DFT results

YHf<sub>3</sub>TiRu<sub>5</sub> (R3m, rhombohedral) by DFT (r2SCAN) -> mass density 11.58 g cm⁻³, ΔE vs. competing phases 51 meV atom⁻¹, cohesive energy (E<sub>coh</sub>) 6.65 eV atom⁻¹, DOS at E<sub>F</sub> 0.25 per eV per atom
Mg3Nb6O11 (P-3m1) by r²SCAN+rVV10 -> mass density 5.70 g cm⁻³, ΔE vs. competing phases -10 meV atom⁻¹, cohesive energy (E<sub>coh</sub>) 6.60 eV atom⁻¹